HfVN2 (P-6m2), +2.4% biaxial strain in the (0001) plane
functional: GGA-PBEsol
volume: 10.2 Å³ per atom